Mg2MnSbN (P4/mmm) was studied in LAK, where its calculated difference between the direct and fundamental band gaps (LAK) equals 0.35 eV.
Ti3AuO (Pm-3m) was studied in r2SCAN, where its atomic volume equals 13.9 Å^3/atom.
Within r2SCAN+rVV10, AuTlPo (Pmma) is found to have an atomic volume of 30.9 Å^3/atom.
Ba2AcN2Cl (Cm) (spin polarization neglected) was studied in r2SCAN+rVV10, where its enthalpy of formation equals -1.55 eV per atom.
Within r2SCAN+rVV10, ordered CuTe0.5S1.5 (Cc) is found to have a theoretical density of 4.92 g cm⁻³, an energy above the lowest-energy combination of other phases of 60 meV per atom and an E_coh per atom of 3.48 eV per atom.
Within r2SCAN, the scandium nickel palladium boride Sc2Ni4Pd2B (P4/mmm) is found to have a bandwidth of hyperbolic dispersion of 0.00 eV, a CIELAB chroma of 9, a L* value of 82, a colour coordinate a* of -3, a b* component in CIE L*a*b* color space of 8 and a lowest plasma energy Ep over electric-field directions of 1.84 eV.
CaHfS3 (Pnma) was studied in HSE06, where its calculated Eg equals 2.34 eV.
Within r2SCAN, of the electrons alone, ZnNbOCl4 (Cm) is found to have a n_max − n_min of 0.388 and an index of refraction of 2.042.